Computed values

Formula  Space group  Theory  Remark  Total magnetic moment per atom [Bohr magnetons per atom]
Hf₂CCl₂  P3̄m1  HSE06+D3  -  0.00
CaBe2N2  P4/mbm  HSE06  -  0.00
Ba₃Ru₂O₇  I4/mmm  r2SCAN  the magnetic order is undecided  0.34
CrMnAs  P4/nmm  PBE  -  0.00
copper germanium selenide  P1  PBEsol  -  0.00
Ni3V3S8  Cm  r2SCAN  the magnetic order is undecided  0.21
Ba₃V₂O₇  I4/mmm  r2SCAN+U+rVV10  -  0.00
CoBeB  I4mm  r2SCAN  the magnetic order is undecided  0.06
TaFe₂Ir  F4̄3m  r2SCAN  -  1.40
HfTeSe  C2/m  r2SCAN+rVV10  -  0.00
LiYbSb  F4̄3m  r2SCAN  -  0.00
Gd₂Ru₂In  Immm  r2SCAN  -  2.83
CsYMgTe₂S  Cmcm  r2SCAN+rVV10  -  0.00
Ni₂Sn  Fd3̄m  r2SCAN  -  0.00
Co3V3O8  R-3m  r2SCAN  the magnetic order is undecided  0.14
Cs₂MgSe₂  Ibam  HSEsol  -  0.00